DFT results

titanium ruthenium selenide (Ti₃RuSe₆) (space group R3̄) was studied in HSE, where its calculated bandgap equals 0.16 eV.

Within r²SCAN, zirconium tin oxide (ZrSnO₄) (space group C2/c) is found to have a calculated bandgap of 4.04 eV.

Within HSE, ordered Cd₀.₅Zn₀.₅Cl₂ (space group C2/m) is found to have a calculated bandgap of 5.25 eV.

C₁₂N₂Br₂F₈ (space group P2₁/c) was studied in HSE, where its calculated bandgap equals 2.83 eV.